DFT results

- LiCaAs (Pnma): AMSET without the carriers' screening of phonons (r2SCAN's bands fitted to HSE06's, with spin-orbit coupling) μh (AMSET, 900 K) 10 cm² V⁻¹ s⁻¹, p-type PF_max (AMSET, 900 K) 7.1 μW/(cm K²), thermoelectric power from AMSET for 10¹⁹ holes/cm³ at 900 K 374 μV K⁻¹, p-type zT_max at 900 K for an assumed κ_lat 0.41, second-best-axis μp at 900 K computed with AMSET 9 cm² V⁻¹ s⁻¹, Fröhlich scattering rate for holes in the pristine material at 900 K 292.8 per ps
- Rb2MgSiTe4 (I-42m): AMSET without the carriers' screening of phonons (r2SCAN's bands fitted to HSE06's, with spin-orbit coupling) μh (AMSET, 900 K) 2 cm² V⁻¹ s⁻¹, p-type PF_max (AMSET, 900 K) 3.3 μW/(cm K²), thermoelectric power from AMSET for 10¹⁹ holes/cm³ at 900 K 478 μV K⁻¹, p-type zT_max at 900 K for an assumed κ_lat 0.27, second-best-axis μp at 900 K computed with AMSET 2 cm² V⁻¹ s⁻¹, Fröhlich scattering rate for holes in the pristine material at 900 K 511.6 per ps
- Ag2InGaSe4 (I-4): AMSET without the carriers' screening of phonons (r2SCAN's bands fitted to HSE06's, with spin-orbit coupling) μh (AMSET, 900 K) 7 cm² V⁻¹ s⁻¹, p-type PF_max (AMSET, 900 K) 10.8 μW/(cm K²), thermoelectric power from AMSET for 10¹⁹ holes/cm³ at 900 K 478 μV K⁻¹, p-type zT_max at 900 K for an assumed κ_lat 0.66, second-best-axis μp at 900 K computed with AMSET 7 cm² V⁻¹ s⁻¹, Fröhlich scattering rate for holes in the pristine material at 900 K 212.8 per ps
- HfSnO3 (R-3): AMSET without the carriers' screening of phonons (r2SCAN's bands fitted to HSE06's, with spin-orbit coupling) μh (AMSET, 900 K) 7 cm² V⁻¹ s⁻¹, p-type PF_max (AMSET, 900 K) 2.4 μW/(cm K²), thermoelectric power from AMSET for 10¹⁹ holes/cm³ at 900 K 331 μV K⁻¹, p-type zT_max at 900 K for an assumed κ_lat 0.19, second-best-axis μp at 900 K computed with AMSET 9 cm² V⁻¹ s⁻¹, Fröhlich scattering rate for holes in the pristine material at 900 K 396.5 per ps
- Cu2Ga2SeS3 (C2), temperature: 900, bands: hse06, carriers: holes, doping: 19: AMSET without the carriers' screening of phonons (r2SCAN's bands fitted to HSE06's, without spin-orbit coupling) μh (AMSET, 900 K) 11 cm² V⁻¹ s⁻¹, second-best-axis μp at 900 K computed with AMSET 11 cm² V⁻¹ s⁻¹, POP share of the total hole scattering rate at 900 K (pure crystal) 96 %, Fröhlich scattering rate for holes in the pristine material at 900 K 159.7 per ps, hole drift mobility μ computed using AMSET at a carrier density of 10¹⁹ cm⁻³ and 900 K 9 cm² V⁻¹ s⁻¹, p-type conductivity at p = 10¹⁹ cm⁻³ and 900 K (AMSET) 15 S/cm
- SrSnS3 (Pnma): AMSET without the carriers' screening of phonons (r2SCAN's bands fitted to HSE06's, with spin-orbit coupling) μh (AMSET, 900 K) 3 cm² V⁻¹ s⁻¹, p-type PF_max (AMSET, 900 K) 6.1 μW/(cm K²), thermoelectric power from AMSET for 10¹⁹ holes/cm³ at 900 K 512 μV K⁻¹, p-type zT_max at 900 K for an assumed κ_lat 0.46, second-best-axis μp at 900 K computed with AMSET 4 cm² V⁻¹ s⁻¹, Fröhlich scattering rate for holes in the pristine material at 900 K 553.6 per ps
- Zn2PI (I-42d): AMSET without the carriers' screening of phonons (r2SCAN's bands fitted to HSE06's, with spin-orbit coupling) μh (AMSET, 900 K) 4 cm² V⁻¹ s⁻¹, p-type PF_max (AMSET, 900 K) 9.1 μW/(cm K²), thermoelectric power from AMSET for 10¹⁹ holes/cm³ at 900 K 478 μV K⁻¹, p-type zT_max at 900 K for an assumed κ_lat 0.53, second-best-axis μp at 900 K computed with AMSET 4 cm² V⁻¹ s⁻¹, Fröhlich scattering rate for holes in the pristine material at 900 K 443.1 per ps
- FeB2 (Pnma): AMSET without the carriers' screening of phonons (r2SCAN's bands fitted to HSE06's, with spin-orbit coupling) μh (AMSET, 900 K) 11 cm² V⁻¹ s⁻¹, p-type PF_max (AMSET, 900 K) 97.1 μW/(cm K²), thermoelectric power from AMSET for 10¹⁹ holes/cm³ at 900 K 644 μV K⁻¹, p-type zT_max at 900 K for an assumed κ_lat 3.30, second-best-axis μp at 900 K computed with AMSET 14 cm² V⁻¹ s⁻¹, Fröhlich scattering rate for holes in the pristine material at 900 K 64.8 per ps